First-principles data

compound & symmetry & case & method & result \\
\hline
PtSe2 & R-3m & sheet, 3 layers & MS-PBEl & electron affinity χ 4.32 eV \\
Ba-Hg-In compound Ba₃Hg₁₀In & No. 12 & substitutional Sn impurity at the Hg site (SnHg) (10-fold site), substituted fraction x = 1/20 & PBEsol & density of electronic states g(E) within roughly 0.4 eV on either side of the Fermi level 0.466 states/eV per atom \\